DFT results

ordered In$_{0.6}$Al$_{0.4}$P in #119 | DFT-r2SCAN | electron effective mass 0.22 m_e
BeCd$_3$STe$_3$ in #156 | DFT-HSE06 | electron effective mass 0.17 m_e
Na$_2$CdSiS$_3$Te in #8 | DFT-r2SCAN | electron effective mass 0.25 m_e
SrMgTe2 in R-3m | MGGAC | electron effective mass 0.39 m_e
InGaSc$_4$N$_6$ in #8 | DFT-PBEsol | electron effective mass 0.61 m_e
In3AlAsSb3 in R3m | HISS | electron effective mass 0.06 m_e
SrBe2PAs in I4mm | TM | electron effective mass 0.61 m_e
Sc2Se3 in P-3m1 | DFT (LDA) | electron effective mass 0.57 m_e
Sr4MgO5 in I4/mmm | MGGAC | electron effective mass 0.59 m_e
SrMgZn$_2$H$_8$ in #65 | GLLB-SC | electron effective mass 0.42 m_e
Ba$_4$CdTe$_5$ in #139 | vdW-DF2 | electron effective mass 0.19 m_e
Be2Mg2Se3Te in R3m | PBEsol+D3(BJ)+U | electron effective mass 0.37 m_e
NaLiMgS2 in I-4m2 | DFT-r2SCAN | electron effective mass 0.30 m_e
SrCdAsI in #166 | LDA (VWN) | electron effective mass 0.11 m_e
AlB$_3$P$_2$As$_2$ in #35 | LAK | electron effective mass 0.52 m_e
Rb4K4SeS3 in Pm | DFT-PBEsol | electron effective mass 0.29 m_e
Mg$_2$KGaS$_4$ in #121 | DFT-r2SCAN | electron effective mass 0.28 m_e
Ca$_2$Li$_2$SeTeF$_2$ in #99 | DFT-HSE06 | electron effective mass 0.36 m_e
triclinic Al2AsGaInPSb2 in P1 | DFT-PBEsol (remark: doubtful: the gap is so narrow that the bands may be inverted) | electron effective mass 0.06 m_e
CsInS$_2$ in #140 | DFT-r2SCAN | electron effective mass 0.32 m_e
K$_2$NaTa$_3$O$_9$ in #164 | r2SCAN-L | electron effective mass 0.43 m_e
Cs$_2$SrRuO$_6$ in #225 | HSEsol | electron effective mass 0.77 m_e
Cs$_4$Zn$_4$AsP$_3$ in #44 | DFT-r2SCAN (remark: doubtful) | electron effective mass 0.37 m_e
Mg$_2$Ge$_2$P$_3$Sb in #5 | MS1 | electron effective mass 0.25 m_e